Simulation summary

Formula; System; Functional; Remark; Result
alpha-alumina; beryllium substitutional on aluminum, lowest formation energy configuration for each q; HSE06; "the supercell may bias an open shell's anisotropy; not checked against measurements"; "(0/-1) charge transition level above the VBM at -1.5% hydrostatic volume change 1.163 eV; (0/-1) charge transition level above the VBM at +1.5% hydrostatic volume change 1.198 eV; ε(0/-1) − E_VBM at -2% biaxial (001) strain 1.121 eV; ε(0/-1) − E_VBM at +2% biaxial (001) strain 1.052 eV; ε(0/-1) − E_VBM for the lowest-energy orientation under [100] uniaxial stress at -1% strain 1.177 eV; ε(0/-1) − E_VBM for the lowest-energy orientation under [100] uniaxial stress at +1% strain 1.166 eV"
amorphous SiO2 surface bearing 4.1 OH per square nanometer; "etch step (*O)SiF3 + COF2(g) → *OCOF + SiF4(g) (COF2 breaking the last Si-O back bond; once the site has reacted with 2 HF), Si site with initial Si-F bond lengths of 1.56, 1.57 and 1.57 Å and Si-O of 1.60 Å, cleavage of the 1.60 Å bond, 1.45 nm² surface cell"; r2SCAN+rVV10; "one patch of a glass that a learned potential made; one site of one small amorphous model; the surface is metastable, as it has a lower form; charges from the smooth valence density"; "Bader charge Q_B (reacting Si, TS) 3.29 e; Bader charge Q_B (reacting O, TS) -1.40 e; Bader charge Q_B (reacting C, TS) 2.26 e; Bader charge Q_B (reacting F, TS) -0.66 e"